Calculated properties

Q: What does DFT-r2SCAN give for AlTi2C MAX phase?
A: The phonon-limited resistivity at 300 K is 11.1 μΩ cm.
Measurements on AlTi2C (P63/mmc) find a resistivity of 36 μΩ cm (211 MAX phase, 300 K).